According to r2SCAN+rVV10, CuNiS2 in R3m has an E_f of -0.36 eV per atom.

According to r2SCAN+rVV10, CaLa12Ni6 intermetallic in Im-3, #204 has an E_f of -0.16 eV per atom.

At the r2SCAN+rVV10 level, InAsTe in Pnma shows an E_f of -0.24 eV per atom.

According to r2SCAN, Sc6CuAl3 intermetallic in P21/m, #11 has an E_f of -0.33 eV per atom.

At the r2SCAN level, the yttrium bismuth oxide YBi3O6 in R-3, #148 shows an E_f of -1.86 eV per atom.

At the r2SCAN level, the gallium tin tungsten fluoride Ga7Sn8WF40 in P-1, #2 shows an E_f of -2.63 eV per atom.

At the r2SCAN+U level, the sodium thallium iron oxide Na3TlFe2O6 in C2/m, #12 shows an E_f of -1.59 eV per atom.

According to r2SCAN+rVV10, F5Li2NbO in Cm, #8 has an E_f of -3.29 eV per atom.

At the r2SCAN level, the nickel chromium sulfide Ni2CrS4 in C2/m, #12 shows an E_f of -0.62 eV per atom.

At the PBEsol level, In3Se2Te2 in R-3m, #166 shows an E_f of -0.36 eV per atom.

According to r2SCAN, AgAsGa2Se2 in I-4m2, #119 has an E_f of -0.49 eV per atom.

According to r2SCAN0, the barium zirconium tungsten oxide Ba16Zr7WO32 in P4/mmm, #123 has an E_f of -3.33 eV per atom.